{"compound": "(OH + H)/Si₀.₅Ge₀.₅(100) (Si–OH and Ge–H on each dimer, alternate sides of the row)", "system": "F atom (in C5H2F6O2; bonded to C; one of 6 alike) of reacted hexafluoroacetylacetone (enol) (inserted into a surface Ge-Si bond), coverage = 0.82/nm2", "method": "HSE06 ΔSCF on r²SCAN+rVV10 geometries", "remark": "not checked against measurements; one random arrangement of the alloy; other products may be lower", "core-level F 1s binding-energy shift (relative to F bonded to C in gaseous Hhfac, a mean over 6 such atoms) [eV]": -2.12}
{"compound": "amorphous In-Zn oxide (In:Zn = 1:2)", "system": "O atom (bonded to 1 In and 3 Zn; 2.67 Å from the defect) at an O vacancy (charge +2; the missing O was bonded to 2 In and 1 Zn; nearest metals In at 2.1 Å, Zn at 2.2 Å, In at 2.3 Å, Zn at 2.6 Å and Zn at 3.2 Å)", "method": "r2SCAN", "remark": "not checked against measurements; a learned potential made the glass; without the cell's charged background, about 0.2 eV higher per unit of positive charge; with the core hole its sign may differ", "initial-state O 1s binding-energy shift (relative to its element's mean in the defect-free film) [eV]": -0.04, "initial-state O 1s binding-energy shift (relative to the same atom without the defect) [eV]": 0.39}